First-principles data

Calculations on Cr₂₃C₆ (space group Fm3̄m, No. 225) with DFT (PBE) yield a computed band gap of 0.00 eV. Experiment gives Cr23C6 (Fm-3m) a band gap of 0 eV (metallic, no gap).

Calculations on zinc aluminate spinel with rVV10 yield a lattice constant a of 8.196 Å. As measured, it has a = 8.087 Å (spinel).

With B3LYP, we obtain for BaHgSe₂ (space group Pmc2₁, No. 26) a formation energy of -1.31 eV/atom.

Calculations on kesterite Cu2ZnGeS4 (space group I-4) with r2SCAN+D4 yield a formation energy of -0.57 eV/atom.